At the PBE level, NaTaO3 (R3c) (remark: doubtful) shows a harmonic average of the effective mass of holes over crystal directions of 4.554 m_e.